We ran r2SCAN meta-GGA on monoclinic Y5Al4 [C2/m] and found that its (ρλ)_max (worst transport axis) is 41.7 ×10⁻¹⁶ Ω m² and its spin polarization P of the electric current is 45 %. When tetragonal KMgAs [P4/nmm] is calculated with r²SCAN+rVV10, the effective mass of conduction electrons within the a–b plane is 0.18 m₀ and the c-axis electron effective mass is 0.20 m₀. When cubic MgHfRhZn [F-43m] is calculated with r2SCAN meta-GGA, the shear modulus G is 49.7 GPa, the elastic modulus is 132 GPa, the lateral contraction ratio ν is 0.33, the crystallographic density D_x is 9.33 g/cc, the K is 130 GPa and the A^U is 0.91. When monoclinic Ca2FeGe2 [C2/m] is calculated with r2SCAN meta-GGA, the mean atomic volume is 21.6 A^3/atom.